Computed values

Compound & Space group & Functional & Remark & Result \\
\hline
Ag2AuCu & P4/mmm & EAM (force field) & - & shear modulus (Hill average) 37.95 GPa; Young's modulus (Hill average) 103.9 GPa; elastic constant C11 195.8 GPa; elastic constant C12 87.45 GPa; elastic constant C13 119.2 GPa; elastic constant C33 151.6 GPa \\
Ga$_2$In$_2$SbAs$_3$ & P3m1, trigonal & PET-OMat-S (machine-learned potential) & - & shear modulus (Hill average) 26.37 GPa; Young's modulus (Hill average) 67.04 GPa; elastic constant C11 85.90 GPa; elastic constant C12 34.59 GPa; elastic constant C13 23.26 GPa; elastic constant C33 106.0 GPa \\
LaRuP & P4/nmm & MACE-MPA-0 (machine-learned potential) & doubtful: it relaxed to a cell whose proportions differ from the given one's by over 8% & shear modulus (Hill average) 34.21 GPa; Young's modulus (Hill average) 85.72 GPa; elastic constant C11 182.3 GPa; elastic constant C12 80.71 GPa; elastic constant C13 44.29 GPa; elastic constant C33 34.81 GPa \\
V2MoP3 & R32 & PET-OMAD-S (machine-learned potential) & - & shear modulus (Hill average) 128.2 GPa; Young's modulus (Hill average) 314.6 GPa; highest zone-centre vibration of the computed cell 424.9 cm⁻¹; energy of mixing from MoP and VP in the P-6m2 structure -17.38 meV/atom; Poisson's ratio (Hill average) 0.227; longitudinal speed of sound in a polycrystal 7.748 km/s \\